DFT results

| Compound | System | Theory | Remark | Result |
|---|---|---|---|---|
| an isolated pair of neutral Nb atoms | lowest electronic state found, relative to the separate atoms | scalar-relativistic LDA | not checked against measurements | energy relative to the separated atoms at R = 0.3 Å 10141.6 eV; energy relative to the separated atoms at R = 0.35 Å 6846.7 eV; energy relative to the separated atoms at R = 0.4 Å 4874.9 eV; energy relative to the separated atoms at R = 0.45 Å 3433.7 eV; energy relative to the separated atoms at R = 0.5 Å 2455.9 eV; energy relative to the separated atoms at R = 0.6 Å 1363.6 eV |
| free pair of neutral boron and indium atoms | most stable electronic state found, E = 0 for the dissociated atoms | scalar-relativistic Hartree-Fock | not checked against measurements | energy relative to the separated atoms at R = 0.4 Å 974.0 eV; energy relative to the separated atoms at R = 0.45 Å 720.5 eV; energy relative to the separated atoms at R = 0.5 Å 546.0 eV; energy relative to the separated atoms at R = 0.6 Å 316.7 eV; energy relative to the separated atoms at R = 0.7 Å 185.3 eV; energy relative to the separated atoms at R = 0.8 Å 112.2 eV |